Computed values

Crystal & Symmetry & Case & Method & Mean outward shift of the defect site's first shell of neighbours [Å] & Largest shift of a host atom [Å] \\
\hline
AlAs₂In₂P & Cm, No. 8 & point defect V_{P} (q = 0), simulation box of 36 atoms & PBE & -0.196 & 0.617 \\
intermetallic Pt₃Zn₃Al₂ & Pm, No. 6 & point defect Pt_{Al} (q = 0) (13-fold site), simulation box of 32 atoms & r2SCAN & 0.021 & 0.294 \\
HfTiSSe3 & P3m1 & neutral S vacancy, 24-atom cell & PBE+D3(BJ) & 0.012 & 0.034 \\
hafnium zirconium sulfide (Hf₃ZrS₈) & P3̄m1, No. 164 & point defect V_{S} (q = 0) (site 2 of 4), simulation box of 36 atoms & rVV10 & 0.320 & 0.341 \\
lead telluride (PbTe) & I4/mmm, No. 139 & point defect V_{Pb} (q = 0), +1% biaxial strain in the (001) plane, 32-atom supercell & PBEsol & 0.029 & 0.047 \\
cadmium mercury selenide (Cd₂HgSe₃) & P3m1, No. 156 & point defect Cd_{Hg} (q = 0), simulation box of 24 atoms & PBEsol & -0.016 & 0.016 \\
Sb2BiBrI2 & P21 & neutral Bi-on-Br antisite, 36-atom cell & PBE+D3(BJ) & -0.128 & 0.608 \\
BN₃Zn₃ & P4/mmm, No. 123 & point defect V_{B} (q = 0), simulation box of 28 atoms & PBE & 0.360 & 0.360 \\
SnSiGe2 & P1 & neutral Ge-on-Si antisite (site 3 of 3), 24-atom cell & PBE & 0.045 & 0.050 \\
rhombohedral CsGeI₃ & - & point defect V_{I} (q = 0), simulation box of 45 atoms & r2SCAN & 0.237 & 0.381 \\
Sc3In2N5 & R-3m & neutral In vacancy, 30-atom cell & PBE & 0.125 & 0.132 \\
chromium cobalt nickel antimonide (Cr₂CoNiSb₂) & R3m, No. 160 & point defect V_{Co} (q = 0), simulation box of 24 atoms & PBEsol & -0.077 & 0.121 \\
SnSi2C3 & I-4m2 & neutral C-on-Sn antisite, 30-atom cell & PBEsol & -0.437 & 0.437 \\
gallium scandium nitride (GaSc₅N₆) & P6̄m2, No. 187 & point defect V_{Sc} (q = 0) (site 3 of 3), simulation box of 36 atoms & r2SCAN & 0.123 & 0.151 \\
WMoS3Te & P3m1 & neutral S-on-Te antisite, 24-atom cell & r2SCAN+D3(BJ) & -0.042 & 0.044 \\
PbSi4Ge5 & Cm & neutral Ge vacancy (site 4 of 5), 30-atom cell & PBEsol & -0.601 & 1.919 \\
S₃SeSnZr & P3m1, No. 156 & point defect V_{S} (q = 0) (site 1 of 3), simulation box of 24 atoms & PBE+D3(BJ) & 0.015 & 0.666 \\
As₄CsF₁₃ & I4̄, No. 82 & point defect V_{F} (q = 0) (site 4 of 4), simulation box of 36 atoms & PBEsol & -0.346 & 0.378 \\
intermetallic Na₂CdPb & F4̄3m, No. 216 & point defect Pb_{Cd} (q = 0), simulation box of 32 atoms & PBEsol & 0.094 & 0.127 \\
CGe₂Si₂Sn & P3m1, No. 156 & point defect V_{Si} (q = 0) (next to 4 Ge), simulation box of 24 atoms & PBEsol & -0.405 & 0.427 \\
CoSSb & P2₁3, No. 198 & point defect V_{Co} (q = 0), simulation box of 24 atoms & r2SCAN & 0.047 & 0.145 \\
CsO₇Pb₂RbSn₂ & P3, No. 143 & point defect V_{Sn} (q = 0) (site 1 of 2), simulation box of 26 atoms & PBEsol & 0.308 & 0.434 \\
InGa3Se4 & P3m1 & neutral Se vacancy (site 2 of 4), 32-atom cell & PBE+D3(BJ) & -0.156 & 0.161 \\
tungsten nitride (WN) & P3m1, No. 156 & point defect V_{N} (q = 0), +1% biaxial strain in the (0001) plane, 36-atom supercell & PBEsol & -0.029 & 0.061 \\